First-principles data

Crystal  Space group  Case  Functional  Remark  Result  measured
rhombohedral molybdenum disulphide  -  freestanding sheet, 1L  HSE06@PBE  -  EA 3.7 eV  MoS2 (P63/mmc): electron affinity 4 eV
Mg2Si (magnesium silicide)  Fm-3m  (110) slab, 6.7 Å thick film  SCAN  -  EA 4.1 eV  -
RuPdSi4  R-3m  (11-20) surface, 4.0 Å film  AM05  -  electron work function 4.7 eV  -
Pd2Au3Ag  C2/m  (010) surface, 12.8 Å film  DFT-PBEsol  -  surface formation energy 1.6 J/m2  -
Au2O (gold(I) oxide)  Pn-3m  neutral Au vacancy, supercell size: 24 atoms, chemical potential limit: Au-rich  MS2  doubtful: it includes the strain energy of another functional's geometry  formation enthalpy -0.7 eV  -
NiAg  P-6m2  (11-20) surface, 6.7 Å film  DFT (r2SCAN)  -  mean distance to the closest neighbouring atom 2.473 angstrom; separation of the film's two opposite outermost atomic planes 5.749 angstrom; shortest interatomic contact 2.285 angstrom  -
D022 zirconium trialuminide  I4/mmm  -  DFT-PBE  -  a 3.959 angstrom; c lattice constant 9.018 angstrom; density 4.046 g cm⁻³; mean distance to the closest neighbouring atom 2.799 angstrom; shortest interatomic contact 2.799 angstrom  ZrAl3 (tetragonal, I4/mmm): density 4.1 g/cm³
T2-MgAl2C2  P-3m1  (10-11) slab, 10.5 Å thick film  PW91  -  theoretical minimum direct energy gap 1.924 eV  -
ordered NbW0.5Mo0.5  Cmm2  -  DFT-PBE  -  mean density of states in a window of roughly ±0.2 eV centred on E_F 0.658 states/eV per atom  -
BiSb5Te9  Cm  freestanding sheet, number of layers: 2  DFT (LDA)  -  EA 4.6 eV  -
ordered Hf0.5Zr0.5GeO4  I-4  neutral O self-interstitial, 24-atom simulation cell  DFT (r2SCAN)  -  maximum host-atom displacement Δr_max 0.896 angstrom  -
MnP-type iridium monosilicide  -  (100) slab, 11.1 Å thick film  DFT-PBE  -  mean density of states in a window of roughly ±0.2 eV centred on E_F 0.631 states/eV per atom  -
B2CSe  R3m  sheet, 3 layers  HSE06@PBE  -  theoretical minimum direct energy gap 3.506 eV  -
AlSb (aluminum antimonide)  -  -  hybrid DFT (HSE06)  -  theoretical band gap 1.9 eV  band gap 1.62 eV (300 K)
ordered Al0.5Ga0.5Sb0.25As0.75  Cmm2  -  MACE-MPA-0+D3(BJ) (machine-learned potential)  -  longitudinal acoustic velocity (polycrystalline average) 4.910 km s⁻¹; speed of sound (shear waves, polycrystal) 2.579 km s⁻¹; Debye temperature Θ_D from the average sound velocity 297.1 K  -
InAlCTe  R3m  -  DFT-PBEsol  -  a 3.579 angstrom; c lattice constant 21.80 angstrom; density 5.795 g cm⁻³; mean distance to the closest neighbouring atom 2.296 angstrom; shortest interatomic contact 2.079 angstrom  -